{"formula": "Hf2NbAl", "sg": "Cmcm", "case": "neutral Hf self-interstitial (Hf_i), 32-atom cell", "xc": "r2SCAN", "density of states within about 0.4 eV of the Fermi energy [states/eV per atom]": 0.849}